Simulation summary

Crystal, Space group, Method, Remark, Direct absorption onset at α = 1 μm⁻¹ [eV], Theoretical blueshift of the absorption onset from the bandgap [eV], Direct absorption onset at α = 10 μm⁻¹ [eV], "Linear absorption coefficient (direct transitions, 589 nm) [per μm]", Ideal PCE at 0.5 μm absorber thickness (direct transitions only) [%]
DyPbTlBr6, P-31c, r²SCAN+rVV10 shifted to the HSE06 gap, 4f levels left out, 4.41, 0.07, 4.78, 0.00, 0.0
SnInBr2F, P21/m, r²SCAN+rVV10 shifted to the HSE06 gap, -, 2.91, 0.16, 3.37, 0.00, 5.3
CrLi5Br8, Cmmm, r²SCAN+U shifted to the HSE06 gap, -, 3.35, 0.16, 3.45, 0.00, 1.9
BaPaNbO6, P-31c, r²SCAN shifted to the HSE06 gap, -, 5.05, 0.11, 5.38, 0.00, 0.0
In2SiF6, P-3m1, r²SCAN shifted to the HSE06 gap, -, 4.94, 0.12, 4.98, 0.00, 0.0
Fr2HF, I41/amd, r²SCAN+rVV10 shifted to the HSE06 gap, -, 3.59, 0.02, 4.30, 0.00, 0.9
C3H6N2O2S, P21/c, r²SCAN+rVV10 shifted to the HSE06 gap, -, 5.24, 0.04, 5.30, 0.00, 0.0
KBi(C2O4)2·5H2O, Fdd2, r²SCAN+rVV10 shifted to the HSE06 gap, -, 4.53, 0.28, 4.58, 0.00, 0.0
BaLi4B2N4, P-1, r²SCAN shifted to the HSE06 gap, -, 4.74, 0.46, 5.06, 0.00, 0.0
Am2RaK2O7, I4/mmm, r²SCAN shifted to the HSE06 gap, -, 2.90, 0.03, 3.95, 0.00, 5.3
GaZn2PN4, I-4, r²SCAN shifted to the HSE06 gap, -, 4.45, 0.56, 5.39, 0.00, 0.0
CaSr3I8, R-3m, r²SCAN+rVV10 shifted to the HSE06 gap, -, 5.21, 0.71, 5.43, 0.00, 0.0
C2H2AgClN2S2, P212121, r²SCAN+rVV10 shifted to the HSE06 gap, -, 3.78, 0.27, 3.83, 0.00, 0.3
Zn2KAsH2, P21/m, r²SCAN shifted to the HSE06 gap, -, 3.23, 0.51, 3.85, 0.00, 2.7
SnTl6Cl8, R-3, r²SCAN+rVV10 shifted to the HSE06 gap, -, 3.61, 0.07, 3.67, 0.00, 0.8
AlInO3, Pnma, r²SCAN shifted to the HSE06 gap, -, 4.31, 0.17, 4.98, 0.00, 0.0
C15H17F2NO2, P21, r²SCAN+rVV10 shifted to the HSE06 gap, -, 3.77, 0.01, 4.02, 0.00, 0.3
In2Mg3Cl8, C2/m, r²SCAN+rVV10 shifted to the HSE06 gap, -, 4.56, 0.21, 4.59, 0.00, 0.0
C7H5NO3S, P21/c, r²SCAN+rVV10 shifted to the HSE06 gap, -, 4.67, 0.06, 4.74, 0.00, 0.0
C17H17NO2S, P21, r²SCAN+rVV10 shifted to the HSE06 gap, -, 4.27, 0.03, 4.30, 0.00, 0.0
K3At2Cl, P-3m1, r²SCAN+rVV10 shifted to the HSE06 gap, -, 4.02, 0.04, 5.24, 0.00, 0.0
HfTlNaF6, P-31c, r²SCAN shifted to the HSE06 gap, -, 6.73, 0.03, 7.06, 0.00, 0.0
Mg2Rb2CsCl7, I4/mmm, r²SCAN+rVV10 shifted to the HSE06 gap, -, 6.34, 0.26, 7.24, 0.00, 0.0
Cd4LiF10, C2/m, r²SCAN shifted to the HSE06 gap, -, 3.52, 0.07, 3.64, 0.00, 1.1